Within r2SCAN, S at a vacancy trap on the Cu sublattice of tetragonal Al2Cu in I4/mcm (S surrounded by 5 Al and 1 Cu, one Al transferred from the Al to the Cu sublattice, including the cost of creating the vacancy, S from H2S decomposition with H2 evolution, removed Cu relative to the pure element) (remark: not checked against measurements) is found to have a solution energy (without zero-point energy) of 1.22 eV and a solution energy (with zero-point energy) of 1.13 eV.
an extra Ru atom in porous OSG (SiCOH) with CH3:Si = 2:3 (q = +1, E_F = E_g/2 above the VBM, average of the lowest-energy sites of all cells) was studied in DD-PBE0 on r2SCAN geometries (remark: not checked against measurements; the glass is a bond-switching model), where its solution energy (against a free Ru atom) equals -1.82 eV.
Zn on Ni's site in NiSi in Pnma (rich limits set by the pure elements or spontaneous vacancies, ignoring other compounds) was studied in PBEsol on r2SCAN geometries (remark: not checked against measurements), where its solution energy (Ni-rich, Zn from bulk Zn) equals 2.25 eV and its solution energy (Si-rich, Zn from bulk Zn) equals 1.07 eV.
Within PBEsol on rescaled RPBE geometries, interstitial O in Ni in Fm-3m (ferromagnetic, most stable site, O next to 6 Ni, O taken from H2O with release of H2) (remark: the same calculation in RPBE missed its lab check on heats of solution) is found to have a solution energy (without zero-point energy) of 3.11 eV and a solution energy (with zero-point energy from RPBE) of 2.89 eV.